Computed values

| Compound | Symmetry | System | Method | Electron work function [eV] |
|---|---|---|---|---|
| Cu7Al6 | R-3m | (10-11) surface, 4.1 Å film | r²SCAN+D3(BJ) | 4.45 |
| Sc2NiCu6 | No. 12 | (001) surface, slab thickness = 11.2 Å | HSE06 hybrid DFT | 3.41 |
| Ta2Nb5 | No. 166 | (0001) surface, slab thickness = 6.6 Å | HSE06 hybrid DFT | 3.73 |
| WPd2 | No. 71 | (100) surface, slab thickness = 4.1 Å | rMS-RPBEl | 4.59 |